4H-SiC (P63mc), W on Si's site, 4H polytype, quasi-cubic (k) Si site, charge +2 by r2SCAN meta-GGA => displacement of W from the lattice site 0.05 Å